Simulation summary

hydrogen interstitial near the heterointerface of an amorphous Y2O3 film on amorphous SiO2, 3.8 Å into the amorphous Y2O3 from interface 1, bonded to 1 O at charge +2, bonded to 3 Y at charge -1 | TASK (remark: one site in one model; a metastable level in HSE06; the glass itself may hold the carrier; includes a wider rearrangement of the stack; the H stays a proton, with its electrons on the stack's own atoms; not converged with the cell's size; its depth differs with its charge; the same calculation in HSE06 missed its lab check) | E(0/-1) − EV, with EV of amorphous Y2O3 0.81 eV